Formula & System & Functional & Remark & Reaction entropy at 298 K and 1 bar [J/(mol K)] & Zero-point contribution to the reaction enthalpy [kJ/mol] \\
\hline
silyl-transfer reaction Pt(CH₂CHCH₂)₂ + Si₂H₆ → Pt(CH₂CHCH₂)(SiH₃) + SiH₃CH₂CHCH₂ in the gas phase & - & ωB97X-D3(BJ) & - & 64.4 & -2.1 \\
protonolysis reaction Al(CH₃)₃ + (CH₃)₃CNH₂ → Al((CH₃)₃CNH)(CH₃)₂ + CH₄ in the gas phase & - & ωB97X-D3(BJ) & - & -34.4 & 0.9 \\
gas-phase ligand exchange between CrO₂Cl₂ and AlH₃ to form CrH(O)₂Cl and AlH₂Cl & - & ωB97X-D3(BJ) & a species has a lower, rearranged form & 25.1 & 3.9 \\
the gas-phase protolysis Ru(C2H5)Cp(CO)2 + HCOOH → Ru(HCOO)Cp(CO)2 + C2H6 & - & ωB97X-D3(BJ) & - & -20.4 & -2.6 \\
the gas-phase silylation Ru(C2H5)Cp(CO)2 + SiH4 → Ru(SiH3)Cp(CO)2 + C2H6 & - & ωB97X-D3(BJ) & - & 8.1 & 9.2 \\
silyl-transfer reaction ScBr₃ + SiH₄ → Sc(SiH₃)Br₂ + HBr in the gas phase & - & ωB97X-D3(BJ) & - & 28.5 & -6.7 \\
GeH₄ + HCOOH → GeH₃OCHO + H₂ (gas-phase protonolysis) & - & ωB97X-D3(BJ) & - & -23.1 & -15.2 \\
MoCl₄ + HI → MoCl₃I + HCl (gas-phase protonolysis) & - & ωB97X-D3(BJ) & - & 6.5 & 2.3 \\
gas-phase ligand exchange between SiBr₄ and AlCl₃ to form SiBr₃Cl and AlBrCl₂ & - & ωB97X-D3(BJ) & - & 21.8 & 0.3 \\
the gas-phase abstraction Ru(EtCp)(dmpd) + H → Ru(CH3C(CH2)CHC(CH2)CH2)(EtCp) + H2 & dmpd: 2,4-dimethylpentadienyl & ωB97X-D3(BJ) & - & 25.7 & -10.1 \\
Ir(Me-amd)(CO) + NH₃ → IrH(Me-amd)(NH₂)(CO) (oxidative addition, gas phase) & Me-amd: N,N'-dimethylacetamidinate & ωB97X-D3(BJ) & - & -163.8 & 4.0 \\
gas-phase silylation SiH(N(CH3)2)3 + SiH4 → CH3N(CH3)SiH(SiH3)N(CH3)CH3 + HN(CH3)2 & - & ωB97X-D3(BJ) & - & 49.7 & 8.3 \\
insertion reaction In(CH₃)₃ + SiF₂ → In(SiF₂CH₃)(CH₃)₂ in the gas phase & - & ωB97X-D3(BJ) & - & -157.8 & 9.9 \\
gas-phase reaction CoCp(CO)2 + Si(NH2)4 → Co(NHSi(NH2)3)(CO)2 + CpH & second reactant: a molecular model of an amino group; surface modeled: silicon nitride & ωB97X-D3(BJ) & the new group bends back onto the metal, which a surface may not allow; a ground state's spin is unsure & 37.6 & -9.6 \\
the gas-phase ligand exchange Ga(CH3)3 + SiH2I2 → Ga(CH3)2I + SiH2ICH3 & - & ωB97X-D3(BJ) & - & 4.2 & 4.6 \\
gas-phase abstraction Co(tmeda)Cl2 + CH3 → Co(CH3N(CH3)CH2CHN(CH3)CH3)Cl2 + CH4 & tmeda: tetramethylethylenediamine & ωB97X-D3(BJ) & spin-contaminated & 9.3 & 3.5 \\
TaBr₅ + N₂H₄ → Ta(NH₂NH)Br₄ + HBr (gas-phase protonolysis) & - & ωB97X-D3(BJ) & - & -20.0 & -9.4 \\
the gas-phase ligand exchange MoF6 + SiH3N(CH3)2 → Mo(N(CH3)2)F5 + SiH3F & - & ωB97X-D3(BJ) & - & 17.8 & -1.9 \\
gas-phase reaction HfCp2Cl2 + cyclo[NHSiH2NHSiH2] → Hf(cyclo[NSiH2NHSiH2])Cp2Cl + HCl & second reactant: a molecular model of a silazane ring of two Si; surface modeled: silicon nitride & ωB97X-D3(BJ) & a structure keeps a stray imaginary mode & -31.8 & -9.5 \\
gas-phase reaction HfI4 + SiF(OH)(OSiH3)2 → Hf(OSiF(OSiH3)2)I3 + HI & second reactant: a molecular model of a silanol beside a fluoride; surface modeled: silica & ωB97X-D3(BJ) & - & -47.9 & -10.0 \\
gas-phase ligand exchange between WF₆ and SiH₂Cl₂ to form WClF₅ and SiH₂ClF & - & ωB97X-D3(BJ) & - & 19.2 & 0.2 \\
Ru(CH₂CHCHCH₂)(CO)₂ + NH₃ → RuH(CH₂CHCHCH₂)(NH₂)(CO)₂ (gas phase, oxidative addition) & - & ωB97X-D3(BJ) & a species has a lower, rearranged form & -151.3 & 2.9 \\
gas-phase abstraction reaction of SiH₂Cl₂ with CH₃ to give SiH₂Cl and CH₃Cl & - & ωB97X-D3(BJ) & - & 14.1 & 11.3 \\
the gas-phase abstraction SiHCl3 + H → SiCl3 + H2 & - & ωB97X-D3(BJ) & - & 21.6 & 2.1 \\
gas-phase abstraction reaction of PtCl₂(CO)₂ with SiCl₃ to give PtCl(CO)₂ and SiCl₄ & - & ωB97X-D3(BJ) & - & 3.2 & -2.5 \\
gas-phase reaction MoH2Cp2 + cyclo[OSiH2OSiH2OSiH2OSiH2] → MoH(OSiH2OSiH2OSiH2OSiH3)Cp2 & second reactant: a molecular model of a siloxane ring of four Si; surface modeled: silica & ωB97X-D3(BJ) & - & -177.8 & 5.1 \\
Ru(C₆H₆) + H₂ → RuH₂(C₆H₆) (gas phase, oxidative addition) & - & ωB97X-D3(BJ) (ωB97X-V for some structures) & - & -113.2 & 18.1 \\
silyl-transfer reaction RuOF₄ + Si₂H₆ → RuO(SiH₃)F₃ + SiH₃F in the gas phase & - & ωB97X-D3(BJ) & a species has a lower, rearranged form & 17.7 & 1.9 \\
the gas-phase addition MoOCl3 + H2O → Mo(OH)2Cl3 & - & ωB97X-D3(BJ) & - & -158.3 & 7.5 \\
the gas-phase reaction Al(CH3)3 + Si(OH)(CH3)(OSiH3)2 → Al(OSi(CH3)(OSiH3)2)(CH3)2 + CH4 & second reactant: a molecular model of a silanol beside a methyl; surface modeled: a low-k organosilicate & ωB97X-D3(BJ) & the new group bends back onto the metal, which a surface may not allow & -65.8 & 6.4 \\
the gas-phase oxidative addition Ir(acac)(CO)2 + SiH2Cl2 → IrH(SiHCl2)(acac)(CO)2 & acac: acetylacetonate & ωB97X-D3(BJ) & - & -158.9 & 2.2 \\
gas-phase abstraction reaction of TaF₅ with SiCl₃ to give TaF₄ and SiCl₃F & - & ωB97X-D3(BJ) & - & 2.3 & 1.6 \\